Simulation summary

[PBEsol] SnWMoS₆, neutral S vacancy (next to 1 Sn and 2 W) in a sheet, periodic cell with 27 atoms: EA = 4.90 eV
[HSE06] Ca2HgSn [Fm-3m], (110) surface, 10.7 Å film: EA = 3.08 eV
[HSE06] RbKAuAs [Ama2], (110) surface, 4.9 Å film: EA = 1.88 eV
[r2SCAN] (10-10)-oriented BaGdO₃ surface [No. 167], 3.6 Å thick layer (remark: doubtful: the cells may differ in a second way, such as a distortion that only some of them made, so their differences needn't come from the stated change): EA = 3.50 eV
[r2SCAN] (11-20)-oriented ordered Hg₀.₅Zn₀.₅S₀.₅Se₀.₅ surface [No. 160], 4.0 Å thick layer: EA = 3.87 eV
[HISS] MgCN₂ (magnesium cyanamide) [No. 62], (010) slab, 8.1 Å thick layer: EA = 1.36 eV
[HSE06] BeTl₂SiTe₄, (100) film, around 8 Å in thickness, indices relative to the ordered structure's axes, outermost Te exchanged for S: EA = 4.89 eV
[r2SCAN+D3(BJ)] BSe [R-3m], sheet, 4 layers: EA = 2.86 eV
[r2SCAN] (100)-oriented ordered Cd₀.₅Hg₀.₅S₀.₅Se₀.₅ surface [No. 31], 8.5 Å thick layer: EA = 4.46 eV
[HSE12] (111)-oriented Rb₂ReI₆ surface [No. 225], 13.0 Å thick layer (remark: not the ground state): EA = 3.75 eV
[PBEsol] RbBS₂, (11-20) film, thickness ~8 Å, Na replacing the outermost Rb atoms: EA = 2.21 eV
[HSE12s] GaI₂ (gallium diiodide) [No. 5], (100) slab, 8.2 Å thick layer: EA = 3.42 eV